wurtzite AlN (space group P63mc), C on N's site next to Mg on Al's site, charge 0, spin 1, about Cs symmetry | PBEsol on HSE06 geometries (remark: the ground state is unsure) | net spin on all the Al atoms 0.16 electrons | net spin on all the C atoms 1.15 electrons | net spin on all the Mg atoms 0.06 electrons | net spin on all the N atoms 0.63 electrons
alpha-Al2O3 (space group R-3c), Si on Al's site next to Si on Al's site, charge +1, spin 1/2, about C1 symmetry | HSE (remark: this charge is never the stable one) | net spin on all the Al atoms 0.03 electrons | net spin on all the O atoms 0.45 electrons | net spin on all the Si atoms 0.52 electrons